r2SCAN+SOC run on AgAlSeTe (space group Cc) finished: mean electron mass = 0.15 m_e
LDA run on NaAlS2 (space group #15) (remark: doubtful: it relaxed to a cell whose proportions differ from the given one's by over 8%) finished: mean electron mass = 0.26 m_e
r2SCAN run on SrV2O6 (space group C2/m) (remark: doubtful) finished: mean electron mass = 5.83 m_e
r2SCAN run on ordered Cs1.5Rb0.5Se (space group #115) finished: mean electron mass = 0.34 m_e
r2SCAN run on GaNbO4 (space group F-43m) (remark: doubtful) finished: mean electron mass = 0.83 m_e
rVV10 run on BiSbSe3 (space group #31) finished: mean electron mass = 0.39 m_e
r2SCAN run on K2AuH5 (space group #107) finished: mean electron mass = 0.72 m_e
r2SCAN run on Ti3N4 (space group #12) finished: mean electron mass = 0.64 m_e
SG4 run on AgAlTe2 (space group P-4m2) finished: mean electron mass = 0.10 m_e
HSE06 run on Al2B2P3Sb (space group #160) finished: mean electron mass = 0.36 m_e
HISS run on NaInGa2S4 (space group I4/m) finished: mean electron mass = 0.52 m_e
PBEsol run on MgBiS2Br (space group C2/m) finished: mean electron mass = 0.40 m_e